Simulation summary

With r2SCANh, we obtain for Li2NiCoO4 in P2/m, #10 a calculated Eg^dir of 1.54 eV and a mass per unit volume of 5.04 g/cm³.

With DFT-HSE06, we obtain for Ag2GaSe2I in Cc, #9 a calculated Eg^dir of 1.89 eV.

With r2SCAN+rVV10, we obtain for NaCu2TaSe4 in P-42m, #111 a net magnetic moment μ of 0.00 μB/atom.

With isotropic Eliashberg theory in PBEsol, we obtain for RaBaPb2 in Amm2 a superconducting critical temperature Tc from the isotropic Eliashberg equations of 0.0 K.